| Formula | System | Theory | Remark | Result |
|---|---|---|---|---|
| glassy GeS2 | one Ne atom, at one cell's bottleneck, in a ring of 9 Ge and 8 S atoms, centred 2.4 Å from the nearest atom of the undisturbed glass, closest contact Ne to S 2.84 Å | PBE0-D3(BJ) on r2SCAN+rVV10 geometries | not checked against measurements; a learned potential made the glass; a lower site may be missing; the top is approximate, as no saddle converged | activation energy for diffusion, from the most stable site to the top of the easiest path through the glass 0.40 eV |
| glassy WO3 | one Ar atom | r2SCAN+rVV10 | not checked against measurements; a learned potential made the glass; its cells are open ones, with large voids; in some cells one of the path's saddles is unconfirmed, so the barrier may be too low, or counted from a lower form of the glass, or a lower path may be missing, or the top is approximate, as no saddle converged | diffusion energy barrier ΔE_diff (top of the easiest pathway through the glass, with the lowest-energy site as zero), median value for 3 cells 0.16 eV; E_diff incl. ZPE (top of easiest path through the glass vs. lowest site, median of 3 cells) 0.16 eV |
| glassy As2Se3 | one NH3 molecule | r2SCAN on r2SCAN+rVV10 geometries | not checked against measurements; a learned potential made the glass; in some cells one of the path's saddles is unconfirmed, so the barrier may be too low, or a lower path may be missing, or counted from a lower form of the glass | diffusion energy barrier ΔE_diff (top of the easiest pathway through the glass, with the lowest-energy site as zero), median value for 5 cells 1.12 eV |
| borosilicate glass with four B to 15 Si (modelled as Si30B8O72) | one CO2 molecule, at one cell's bottleneck, in a ring of 8 Si, 2 B and 10 O atoms, centred 1.78 Å from the nearest atom of the undisturbed glass, closest contact C to O 2.39 Å | r2SCAN+rVV10 | not checked against measurements; the glass is a bond-switching model; a lower site may be missing | activation energy for diffusion, from the most stable site to the top of the easiest path through the glass 1.39 eV |
| amorphous La2Si2O7 | one Kr atom, at one cell's bottleneck, centred 1.98 Å from the nearest atom of the undisturbed glass, closest contact Kr to O 2.78 Å | r2SCAN on r2SCAN+rVV10 geometries | not checked against measurements; a learned potential made the glass; bonds of the glass change; the gas only turns or shifts at the saddle; a lower path may be missing; counted from a lower form of the glass | activation energy for diffusion, from the most stable site to the top of the easiest path through the glass 3.01 eV |
| amorphous hydrogenated silicon carbonitride (a-SiCN:H) containing 21 at.% hydrogen (Si46N32C26H28 model) | one CH4 molecule, at one cell's bottleneck, in a ring of 10 Si, 6 C and 4 N atoms, centred 1.82 Å from the nearest atom of the undisturbed glass, closest contact H to H 1.73 Å | r2SCAN+rVV10 | not checked against measurements; the glass is a bond-switching model; for the intact gas, which may also react with the glass; counted from a lower form of the glass | activation energy for diffusion, from the most stable site to the top of the easiest path through the glass 1.32 eV |
| glassy TiSi2O6 | one NO molecule, at one cell's bottleneck, in a ring of 2 Ti, 4 Si and 6 O atoms, centred 1.88 Å from the nearest atom of the undisturbed glass, closest contact N to O 2.46 Å | r2SCAN on r2SCAN+rVV10 geometries | not checked against measurements; a learned potential made the glass; the search can miss sites where the gas takes an electron or reacts; counted from a lower form of the glass | activation energy for diffusion, from the most stable site to the top of the easiest path through the glass 1.09 eV |